Calculated properties

BaSrAl₄ (F4̄3m), neutral Sr on the Ba site (SrBa), 24-atom supercell | vdW-DF2 | electronic density of states near the Fermi level (within about 0.4 eV) 0.541 states/eV per atom
Fe₃PtPd₃Ni₅ (Pm) | r2SCAN meta-GGA | electronic density of states near the Fermi level (within about 0.4 eV) 0.637 states/eV per atom | spin polarization P close to the Fermi level -55.36 % | largest atomic spin magnetic moment 3.423 μB
TiVW₄N₆ (Pm), substitutional O impurity at the N site (O_N) (site 4 of 6), substitution level 1/12 | r²SCAN+rVV10 | electronic density of states near the Fermi level (within about 0.4 eV) 0.467 states/eV per atom
Ti₂Ir₃Rh₃ (P6̄m2), neutral Rh vacancy (VRh), 24-atom supercell | DFT (PBEsol) | electronic density of states near the Fermi level (within about 0.4 eV) 0.874 states/eV per atom